Compound & Symmetry & System & Functional & Remark & Energy of formation [eV per atom] & measured \\
\hline
Ba$_4$Pd$_4$Li$_3$AgZn$_4$ & R3m & - & BEEF-vdW & - & -0.43 & - \\
LuAgS$_2$ & I4$_1$md & - & PET-OMat-S (machine-learned potential) & - & -1.30 & - \\
Mg$_6$Pt$_8$ZnCd & Cmmm & - & MACE-MPA-0 (machine-learned potential) & - & -0.76 & - \\
CuGeOS & P4/nmm & - & r²SCAN+rVV10 & - & -0.57 & - \\
HfNi$_4$Cd & F$\bar{4}$3m & - & DFT-PBEsol & - & -0.38 & - \\
WPt2S3Se3 & Cm & - & r²SCAN-L & doubtful: it includes the strain energy of another functional's geometry & -0.34 & - \\
VGa2 & P6222 & - & AM05 & doubtful: it includes the strain energy of another functional's geometry & -0.08 & - \\
VMoPd$_{10}$ & C2/m & - & DFT-PBEsol & - & -0.16 & - \\
RbKN$_6$ & I422 & - & MACE-MPA-0 (machine-learned potential) & - & -0.23 & - \\
Mg$_3$Cu$_4$In & I4/mmm & - & DFT-PBEsol & - & -0.08 & - \\
Ti$_4$Nb$_4$W$_4$CoCu$_3$ & P$\bar{4}$3m & - & hybrid DFT (HSE06) & - & 0.06 & - \\
Hf5Rh & C2/m & - & DFT-PBEsol & - & -0.27 & - \\
Zn$_2$Ta$_3$O$_8$ & C2/m & - & DFT-PBEsol & - & -2.20 & - \\
MgInSnP & P4mm & - & DFT-PBEsol & - & -0.09 & - \\
Mn5CoSi6 & Immm & - & DFT (r2SCAN) & not the ground state; doubtful: it includes the strain energy of another functional's geometry & -0.19 & - \\
PdIn$_5$ & P4/mmm & - & DFT (LDA) & - & -0.19 & - \\
VAg2BeSe4 & #82 & - & hybrid DFT (HSE06) & doubtful: it includes the strain energy of another functional's geometry & -0.58 & - \\
PdHF6 & C2/m & - & vdW-DF & - & -1.27 & - \\
molybdenum diphosphide (MoP$_2$) & C2/m & - & optB88-vdW & doubtful: it includes the strain energy of another functional's geometry & -0.47 & - \\
TiSn$_2$O$_6$ & P$\bar{3}$1m & P$\bar{3}$1m atomic arrangement with 33% mixed pairs & DFT-PBEsol & - & -2.10 & - \\
chalcopyrite CuTlTe$_2$ & - & - & AM05 & doubtful: it includes the strain energy of another functional's geometry & -0.01 & CuTlTe2 (phase not stated): formation enthalpy = -72.6 kJ/mol (298 K, EMF) \\
FePt2Ge & Fm-3m & - & DFT (r2SCAN) & - & -0.15 & - \\
TiNi$_4$Ge$_5$ & P4/mmm & - & PET-OMat-S (machine-learned potential) & - & -0.14 & - \\
α-boric oxide & P3$_1$21 & P3121 before optimization & DFT (r2SCAN) & - & -2.57 & formation enthalpy = -1272.8 kJ/mol, or -2.6383 eV/atom (hexagonal, 298 K) \\
Nb$_6$Ga$_2$C & I4/mmm & - & DFT (r2SCAN) & - & -0.29 & - \\
SbAlAs$_2$ & P3m1 & - & DFT-PBEsol & - & 0.00 & - \\
MgCdIn$_4$Se$_8$ & R3m & - & PET-OMat-S (machine-learned potential) & - & -0.60 & - \\
CoAu$_3$Al$_4$ & P$\bar{3}$m1 & - & OFR2 & doubtful: it includes the strain energy of another functional's geometry & -0.30 & - \\
ZrNi2Sb & P63/mmc & - & AM05 & - & -0.63 & - \\
VTe$_5$ & Cmcm & - & r²SCAN+rVV10 & - & -0.20 & - \\
MgHg$_7$Te$_8$ & I$\bar{4}$2m & - & TM & doubtful: it includes the strain energy of another functional's geometry & -0.16 & - \\
Al$_4$Ir$_3$RhCo$_2$ & Amm2 & - & DFT (r2SCAN) & doubtful: it includes the strain energy of another functional's geometry & -0.55 & - \\